First-principles data

| crystal | symmetry | system | method | remark | result |
|---|---|---|---|---|---|
| shirokshinite (K0.5Na0.5MgSi2O5F) | - | -1.5% uniaxial strain along [100] | HSEsol | - | computed VBM–CBM gap 7.2 eV |
| gold tin antimonide AuSnSb | P3m1, no. 156 | - | PBEsol | without LO-TO splitting | maximum zone-center phonon frequency (no LO-TO splitting) 132 cm⁻¹ |
| calcium iron oxide CaFe2O3 | Immm, no. 71 | - | HSE06 | doubtful | computed VBM–CBM gap 1.6 eV |
| molybdenum tungsten hydride Mo5WH6 | P-62m, no. 189 | - | PBEsol | - | bulk modulus B0 285 GPa |